| crystal | symmetry | case | functional | remark | result |
|---|---|---|---|---|---|
| amorphous In-Ga-Zn oxide (In:Ga:Zn = 1:2:1) | - | Zn atom (bonded to 4 O; 3.31 Å from the defect) at an O vacancy (charge 0; the missing O was bonded to 1 In and 2 Ga; nearest metals Ga at 1.4 Å, In at 1.7 Å, Ga at 2.9 Å, Zn at 3.3 Å and Ga at 3.4 Å) | LAK on r²SCAN geometries | such values missed their lab check; a learned potential made the glass | QCC C_Q for Zn-67 -18.5 MHz |
| stepped Rh(211) with one Rh atom at a depth of 4.5 Å replaced by Sb | - | - | BEEF-vdW on rescaled rev-vdW-DF2 geometries | the same calculation in rev-vdW-DF2 missed its lab check on pure metals | reaction energy of Sb-for-Rh substitution by SbH₃ gas, with 3/2 H₂(g) and solid Rh as by-products -1.68 eV |
| reaction IrH(PF3)4(g) + 1/16 chd(g) → Ir(s) + 4 PF3(g) + 3/8 CH4(g) | - | chd: 1,3-cyclohexadiene | RPBE//rev-vdW-DF2 | this method missed its lab check, putting depositions too far uphill | ZPE-uncorrected reaction energy (electronic energies only) 1.27 eV; Gibbs free energy of reaction at 200 °C and 1 bar partial pressure of each gas -1.45 eV; Gibbs free energy of reaction at 300 °C and 1 bar partial pressure of each gas -1.98 eV; Gibbs free energy of reaction at 400 °C and 1 bar partial pressure of each gas -2.49 eV |
| the aqueous cleavage of the Si-Cl bond of Si(OSiH3)2(OH)-Cl (a cluster model of SiO2 with leftover Cl) by OH⁻ | - | 3 further explicit waters, etchant at 1 mol/L, direct path with no adduct | LC-ωPBE-D3(BJ)/SMD//B3LYP-D4 | this method missed its lab check | relative Gibbs energy of the pre-reactive complex (25 °C, separated reactants as zero) -27.0 kJ mol⁻¹; free-energy barrier from the separated reactants at 25 °C for forming Si–O and breaking Si–Cl with 3 H transfers 25.9 kJ mol⁻¹; Gibbs free energy of the product complex relative to the separated reactants at 25 °C -104.8 kJ mol⁻¹ |
| transition state in the aqueous cleavage of the Si-O bond of Si(OSiH3)2(CH3)-OSiH3 (a cluster model of a low-k organosilicate) by HCl | - | 3 further explicit waters, etchant at 1 mol/L, its parts already together, direct path with no adduct; at this point: Si-Cl forms, Si-O breaks and 2 H transfers | ωB97M-V/SMD//B3LYP-D4 | - | Si-O Wiberg bond order (bond to the leaving group) 0.22; IAO-derived charge of the silicon center 1.65 e; leaving-oxygen IAO charge -0.86 e; Wiberg bond index (WBI) for the incipient Si–Cl bond 0.62 |
| gas-phase TiOF fragmenting into TiF and atomic oxygen | - | - | PBE0-D3(BJ)//ωB97X-D3(BJ) | not checked against measurements | 0 K bond dissociation energy 6.55 eV |
| isolated neutral H–Pb diatomic system | - | spin treatment: unrestricted, state: lowest found | scalar-relativistic r²SCAN | - | 2M_S at R = 0.3 Å 3; 2M_S at R = 0.35 Å 3; 2M_S at R = 0.4 Å 3; 2M_S at R = 0.45 Å 3; 2M_S at R = 0.5 Å 3; 2M_S at R = 0.6 Å 3 |
| monoclinic ZrO2 | P21/c | Hg on Zr's site, net spin 1 μB at charge -1 and 0 μB at charge -2 | r2SCAN | one charge is never the lowest (negative U); this method missed its lab check | transition level ε(-/2-) measured from the VBM 0.86 eV; transition level ε(-/2-) measured down from the CBM 3.29 eV |
| O-deficient site (V_O) with added S close to the a-Al₂O₃/a-In₃GaZn₂O₈ interface | - | 0.4 Å into the a-In₃GaZn₂O₈ from interface 1 | r2SCAN | one site in one model; not checked against measurements | binding energy E_b referenced to an isolated S atom, positive for a bound state, with the defect charge unchanged at +1 3.58 eV; binding energy E_b referenced to an isolated S atom, positive for a bound state, with the defect charge unchanged at 0 4.27 eV |
| elementary step Al(CH₃)₃* + * → Al(CH₃)₂* + CH₃* on Al-terminated Al₃Ti(110) | - | - | harmonic transition-state theory on RPBE//rev-vdW-DF2 | no saddle, as the path falls straight to the products; further bonds break past the saddle | log10 of the forward rate constant in s⁻¹ at 200 °C 13.0; log10 of the forward rate constant in s⁻¹ at 300 °C 13.1; log10 of the forward rate constant in s⁻¹ at 400 °C 13.1; log10 of the reverse reaction rate per site in s⁻¹ at unit coverages and 300 °C 9.1; log10 of the reactive uptake coefficient per gas-surface collision at T = 300 °C -5.2 |
| wurtzite GaN with 33.3% Y on the cation sublattice | - | (0001) film, -1% biaxial strain, one Ga₃₂Y₁₆N₄₈ SQS | r2SCAN | the same calculation in r2SCAN+rVV10 missed its lab check | ε∞ (E ⊥ c) 5.96; ε_∞,∥ 6.03 |
| the reaction SiF2* → SiF* + F* on Si-terminated Mo3Si(110) | - | - | rev-vdW-DF2 | not checked against measurements | ΔE_rxn (species adsorbed separately) 0.15 eV |
| amorphous 5:1:6 indium-gallium-zinc oxide | - | Zn atom (bonded to 4 O; to 5 O without the defect; 3.53 Å from the defect) at interstitial H (charge -1; as a hydroxyl; nearest metals In at 2.6 Å, Zn at 2.6 Å, In at 2.7 Å, Zn at 2.7 Å and In at 2.8 Å) | HSE06 on r²SCAN geometries | such values missed their lab check; a learned potential made the glass; the structure isn't a minimum in HSE06; it may ionize in a larger cell; metals trap two of the electrons, and in HSE06 such forms are almost never as stable as charge +1 | QCC C_Q for Zn-67 -22.1 MHz |
| gas-phase dissociative electron attachment e⁻ + Zr(MeCp)Me(OMe) → ZrMe(OMe) + MeCp⁻ | - | - | PBE0-D3(BJ)//ωB97X-D3(BJ) | not checked against measurements; a ground state's spin is unsure | E_th (thermochemical, 0 K) 2.98 eV |
| P21/c HfO₂ with 6.25% of the cations replaced by Be, charge-balanced by O vacancies at 3.12% site concentration | - | fully relaxed Hf₃₀Be₂O₆₂ supercell, one special quasi-random structure | HSE06 | - | one third of the trace of the static dielectric tensor at fixed strain 15.7; lowest principal static κ at fixed strain 13.7; ε_2^S (static, ε_1^S ≤ ε_2^S ≤ ε_3^S, principal values) 16.1; largest eigenvalue of the static dielectric tensor at fixed strain 17.3 |
| reaction Mo(CH3NCH2)(N(CH3)2)* → Mo(N(CH3)2)* + CH3NCH2* on Mo(111) | - | - | rev-vdW-DF2 | - | transition-state Mo–N bond length for the bond being broken 2.76 Å; magnitude of the TS imaginary frequency with the slab atoms held fixed 111 cm^-1; Q_ads^TS (Bader, net) -0.89 e; ZPE correction to the forward barrier 0.01 eV |
| the reaction CHCHCHCC* → CHCHCH* + C2* on Al-terminated RuAl(100) | - | - | RPBE//rev-vdW-DF2 | not checked against measurements | ΔE_rxn (species adsorbed separately) 0.28 eV |
| In-Ta co-doped m-ZrO₂ (P21/c), 6.25 cat% In and 6.25 cat% Ta | - | fully relaxed Zr₂₈In₂Ta₂O₆₄ supercell, one special quasi-random structure | LDA | not checked against measurements | ΔE relative to the polar Pca2_1 phase -32.8 meV per formula unit |
| gaseous Ru(acac)(CO)2⁻ | - | singlet, anion of: (acetylacetonato)dicarbonylruthenium | ωB97X-D3(BJ) | - | central atom–ligand distance d(Ru–O) 2.126 Å; central atom–ligand distance d(Ru–C) 1.808 Å; angle subtended at Ru by two C atoms 87 °; minimum C-Ru-O angle 94 °; widest C–Ru–O angle 179 °; angle subtended at Ru by two O atoms 85 ° |
| SiBrI₃* → SiBrI₂* + I* on the Si-terminated NbSi₂(10-12) surface | - | - | harmonic transition-state theory on r²SCAN+rVV10//rev-vdW-DF2 | the same calculation in rev-vdW-DF2 missed its lab check on barriers; it probably has a faster way to split | log10 of the forward rate constant in s⁻¹ at 200 °C 11.9; log10 of the forward rate constant in s⁻¹ at 300 °C 12.0; log10 of the forward rate constant in s⁻¹ at 400 °C 12.0; log10 of the reverse reaction rate per site in s⁻¹ at unit coverages and 300 °C -3.0; log10 of the reactive uptake coefficient per gas-surface collision at T = 300 °C 0.0 |
| clean (0001) facet of α-phase Al₂O₃ | - | ordered monolayer of the amine C8H19N (R-NH2 → RNH2*, R = octyl), 2.56 molecules/nm², 1 per cell | optB88-vdW on rev-vdW-DF2 geometries | this kind of calculation missed its lab check; such changes were mostly too negative | work function change upon coating (vacuum level shift, no band bending) -1.84 eV |
| gas-phase reaction MoOF4 + Si(NH2)4 → MoO(NH2)F3 + SiF(NH2)3 | - | second reactant: a molecular model of an amino group; surface modeled: silicon nitride | transition-state theory with Eckart tunneling on PBE0-D3(BJ)//ωB97X-D3(BJ) | not checked against measurements; overstated, as the saddle lies below the reactants | common logarithm of the high-pressure limiting rate coefficient in cm³ molecule⁻¹ s⁻¹ at 100 °C -14.7; common logarithm of the high-pressure limiting rate coefficient in cm³ molecule⁻¹ s⁻¹ at 200 °C -14.7; common logarithm of the high-pressure limiting rate coefficient in cm³ molecule⁻¹ s⁻¹ at 300 °C -14.7; common logarithm of the high-pressure limiting rate coefficient in cm³ molecule⁻¹ s⁻¹ at 400 °C -14.7 |
| gas-phase reaction MoOF4 → MoF4 + O | - | - | a collision-limit estimate on ωB97M-V//PBE0-D3(BJ) | not checked against measurements; unsure, as CCSD(T) disagrees | common logarithm of an upper bound on the high-pressure-limit rate constant in s⁻¹ at 200 °C -41.7; common logarithm of an upper bound on the high-pressure-limit rate constant in s⁻¹ at 300 °C -31.2; common logarithm of an upper bound on the high-pressure-limit rate constant in s⁻¹ at 400 °C -23.8 |
| GeH⁻ formation by electron attachment to gas-phase GeHCl with loss of a neutral chlorine atom | - | - | r²SCAN-D4//ωB97X-D3(BJ) | not checked against measurements | E_th (thermochemical, 0 K) 2.72 eV |
| AlFI₂ adsorbate on the Al/Ni-terminated NiAl(110) facet | - | - | optB88-vdW//rev-vdW-DF2 | the same calculation in rev-vdW-DF2 missed its lab check; a bond is so stretched that an adsorbate may be little more than its pieces; some starts fell apart, so it may be short-lived | E_ads (negative if bound) -2.13 eV; formation energy (reference phases: Al(s), HF(g), HI(g), H₂(g)) -5.44 eV |
| IrAl | Pm-3m | Ir vacancy | RPBE + transition-state theory with r²SCAN vibrations | the same calculation in r2SCAN missed its lab check on diffusion in compounds | log10(D_defect / cm² s⁻¹) at 300 °C -37.4 |
| a-InGaZnO₄ | - | In atom (neighbours O at 2.08, 2.14, 2.18, 2.19 and 2.27 Å; H at 1.90 Å; nearest metal Ga at 2.98 Å; 1.9 Å from the defect) at an O vacancy holding two H (charge 0; as two H on metals; the missing O was bonded to 3 In and 1 Zn; nearest metals In at 1.8 Å, Zn at 2.0 Å, In at 2.2 Å, In at 2.6 Å and Ga at 3.5 Å) | r2SCAN | such values missed their lab check, which had only other elements; a learned potential made the glass; includes a lasting rearrangement of the glass | ¹¹⁵In NMR quadrupolar coupling parameter C_Q -154 MHz; electric-field-gradient (EFG) asymmetry η 0.63 |
| reaction TiCp(NH)Cl* → TiCpNCl* + H* on N/Ti-terminated TiN(100) | - | - | RPBE//rev-vdW-DF2 | this method puts whole depositions too far uphill | ΔE_rxn (species adsorbed separately) 0.90 eV |
| the reaction SiClOCH(CH2N(CH3)2)(CH3)* → SiOCH(CH2N(CH3)2)(CH3)* + Cl* on Ni/Si-terminated NiSi(111) | - | - | optB88-vdW//rev-vdW-DF2 | the same calculation in rev-vdW-DF2 missed its lab check | forward activation barrier from the adsorbed reactant 0.53 eV |
| wurtzite Zn0.67Mg0.33O with Ca on 4.17% of the cation sites | - | stress-free, one quasi-random Zn30Mg16Ca2O48 cell, single domain | r²SCAN+rVV10 | not checked against measurements | piezoelectric coefficient e33 1.56 C/m2; piezoelectric coefficient e31 -0.66 C/m2; piezoelectric coefficient e15 -0.47 C/m2; e31,f piezoelectric coefficient of a substrate-clamped film -1.62 C/m2 |
| beta-trisilicon tetranitride | - | Ce_Si | DD-RSH-CAM | not checked against measurements | 300 K emission peak width (FWHM) for capture of a VBM hole by the -1 charge state 0.71 eV |
| gaseous CHCl=CHCl | - | name: (Z)-1,2-dichloroethylene | CCSD(T)//ωB97X-D3(BJ) | not checked against measurements | AEA to a markedly elongated anion structure 0.03 eV; vertical photodetachment energy of the anion (markedly stretched structure) 2.48 eV |